DFT results

r²SCAN predicts that Be2HfF8 (I41/acd) has an elastic shear modulus of 39 GPa and an elastic modulus (E) of 96 GPa.